{"compound": "rhombohedral BaBiO3", "space_group": "R-3, no. 148", "system": "yttrium incorporated on the barium sublattice, 1 out of 6", "method": "PET-OMat-S (machine-learned potential)", "substitutional energy [eV]": -1.84}
{"compound": "phi-AgIn2", "space_group": "I4/mcm, no. 140", "system": "yttrium incorporated on the indium sublattice, 1 out of 16", "method": "PBEsol", "substitutional energy [eV]": -1.18}
{"compound": "Cd2Zn2Se3Te", "space_group": "Cm", "system": "As substituting for Se (site 1 of 6), 1 in 12", "method": "r²SCAN", "substitutional energy [eV]": 2.03}
{"compound": "rock-salt ScN", "system": "rhodium incorporated on the scandium sublattice, 1 out of 27", "method": "optPBE-vdW", "remark": "doubtful: it includes the strain energy of another functional's geometry", "substitutional energy [eV]": 4.73}
{"compound": "InAl2P2Sb", "space_group": "Cm, no. 8", "system": "selenium incorporated on the phosphorus sublattice (next to 3 Al and 1 In), 1 out of 12", "method": "r²SCAN", "remark": "doubtful", "substitutional energy [eV]": 0.62}
{"compound": "Ni2Ge", "space_group": "P63/mmc, no. 194", "system": "gallium incorporated on the germanium sublattice, 1 out of 12", "method": "r²SCAN", "substitutional energy [eV]": -0.36}
{"compound": "La2Rh3PtP4", "space_group": "C222, no. 21", "system": "gold incorporated on the rhodium sublattice (4-fold site), 1 out of 9", "method": "optB88-vdW", "remark": "doubtful: it includes the strain energy of another functional's geometry", "substitutional energy [eV]": 0.63}
{"compound": "stephanite (Ag5SbS4)", "system": "cadmium incorporated on the antimony sublattice, 1 out of 4", "method": "r²SCAN", "substitutional energy [eV]": 0.48}
{"compound": "MgRuFeP2", "space_group": "I-4m2", "system": "Ni substituting for Ru, 1 in 5", "method": "PET-OMat-S (machine-learned potential)", "substitutional energy [eV]": 0.30}
{"compound": "FeIr7", "space_group": "I4/mmm", "system": "Pt substituting for Fe, 1 in 4", "method": "r²SCAN", "remark": "doubtful: it includes the strain energy of another functional's geometry", "substitutional energy [eV]": 0.92}
{"compound": "Pb5CdSe3Te3", "space_group": "Pmm2, no. 25", "system": "antimony incorporated on the lead sublattice (site 3 of 5), 1 out of 10", "method": "r²SCAN", "substitutional energy [eV]": 1.47}
{"compound": "MgNiN", "space_group": "P42/mmc, no. 131", "system": "tin incorporated on the magnesium sublattice, 1 out of 8", "method": "r²SCAN", "remark": "doubtful: it includes the strain energy of another functional's geometry", "substitutional energy [eV]": 2.90}
{"compound": "Heusler NbRu2Al", "system": "chromium incorporated on the aluminum sublattice, 1 out of 8", "method": "r²SCAN", "substitutional energy [eV]": 2.63}
{"compound": "BiSb5S2Te7", "space_group": "P1, no. 1", "system": "germanium incorporated on the antimony sublattice (site 2 of 5), 1 out of 10", "method": "MS1", "remark": "doubtful: it includes the strain energy of another functional's geometry", "substitutional energy [eV]": 0.35}
{"compound": "NbTe4", "space_group": "C2/c, no. 15", "system": "calcium incorporated on the niobium sublattice, 1 out of 6", "method": "vdW-DF3-opt1", "remark": "doubtful", "substitutional energy [eV]": -0.74}
{"compound": "orthorhombic Cu2CdGeS4", "system": "mercury incorporated on the cadmium sublattice, 1 out of 4", "method": "HSE06", "remark": "doubtful: it includes the strain energy of another functional's geometry", "substitutional energy [eV]": 1.07}
{"compound": "ordered Hf0.5Zr0.5TaSe4", "space_group": "Cm, no. 8", "system": "tungsten incorporated on the tantalum sublattice (site 2 of 2), 1 out of 4", "method": "r²SCAN+rVV10", "substitutional energy [eV]": 1.76}
{"compound": "Ni5InP", "space_group": "P4/mmm", "system": "S substituting for P, 1 in 4", "method": "PBEsol", "substitutional energy [eV]": 0.83}
{"compound": "GaS", "space_group": "R-3m, no. 166", "system": "lead incorporated on the sulfur sublattice, 1 out of 14", "method": "r²SCAN+D3(BJ)", "substitutional energy [eV]": 3.88}
{"compound": "SrMg6Ge2", "space_group": "P4/mmm", "system": "Bi substituting for Ge, 1 in 8", "method": "PBEsol", "substitutional energy [eV]": 0.24}
{"compound": "Ca3Rh8In", "space_group": "R3m", "system": "Pt substituting for Rh (site 2 of 4), 1 in 32", "method": "r²SCAN", "substitutional energy [eV]": -1.05}
{"compound": "TiS2", "space_group": "I41/amd, no. 141", "system": "indium incorporated on the titanium sublattice, 1 out of 8", "method": "HSE06", "substitutional energy [eV]": 4.02}
{"compound": "BaSbGaS4", "space_group": "P21/m, no. 11", "system": "zinc incorporated on the gallium sublattice, 1 out of 4", "method": "r²SCAN", "remark": "doubtful: it includes the strain energy of another functional's geometry", "substitutional energy [eV]": 1.62}
{"compound": "Pd2AuSn", "space_group": "P4/mmm, no. 123", "system": "cadmium incorporated on the tin sublattice, 1 out of 8", "method": "PBEsol", "substitutional energy [eV]": -0.27}
{"compound": "SrLa2Ag2Al7", "space_group": "C2/m, no. 12", "system": "cadmium incorporated on the silver sublattice, 1 out of 6", "method": "r²SCAN", "substitutional energy [eV]": 0.20}
{"compound": "MgCd2S3", "space_group": "P3m1, no. 156", "system": "aluminum incorporated on the cadmium sublattice (site 4 of 4), 1 out of 12", "method": "PET-OMat-S+D3(BJ) (machine-learned potential)", "substitutional energy [eV]": -0.58}
{"compound": "La2ZnGa3Al4", "space_group": "P-4m2, no. 115", "system": "tin incorporated on the gallium sublattice (5-fold site), 1 out of 12", "method": "PBEsol", "remark": "doubtful", "substitutional energy [eV]": 0.69}
{"compound": "Bi2Se3O10", "space_group": "C2/c, no. 15", "system": "silicon incorporated on the selenium sublattice (3-fold site), 1 out of 6", "method": "r²SCAN+rVV10", "remark": "doubtful: it includes the strain energy of another functional's geometry", "substitutional energy [eV]": -4.90}
{"compound": "Ti3Sn", "space_group": "Pm-3m, no. 221", "system": "antimony incorporated on the tin sublattice, 1 out of 8", "method": "HSE06", "substitutional energy [eV]": -0.46}
{"compound": "LiCuAl2Se4", "space_group": "I-42m, no. 121", "system": "cadmium incorporated on the aluminum sublattice, 1 out of 8", "method": "r²SCAN", "substitutional energy [eV]": 1.61}
{"compound": "Ti6Pt7Al16", "space_group": "Fm-3m, no. 225", "system": "silver incorporated on the platinum sublattice (site 1 of 2), 1 out of 7", "method": "MS-PBEl", "substitutional energy [eV]": 3.04}
{"compound": "NaHgPbSb", "space_group": "F-43m, no. 216", "system": "selenium incorporated on the antimony sublattice, 1 out of 8", "method": "LDA", "remark": "doubtful: it includes the strain energy of another functional's geometry", "substitutional energy [eV]": -0.54}